Calculated properties

an SnS-type monolayer of GeSe, at +4% biaxial strain, uniform polarization reversal at fixed lattice, s is the path length over all atoms by r2SCAN+rVV10 (remark: not checked against measurements) => armchair-direction polar displacement of the metals at reaction coordinate s = 0.21 Å 0.61 Å, armchair-direction polar displacement of the metals at reaction coordinate s = 0.5 Å 0.44 Å, armchair-direction polar displacement of the metals at reaction coordinate s = 0.74 Å 0.26 Å, armchair-direction polar displacement of the metals at reaction coordinate s = 1.09 Å 0.07 Å, armchair-direction polar displacement of the metals at reaction coordinate s = 1.4 Å 0.00 Å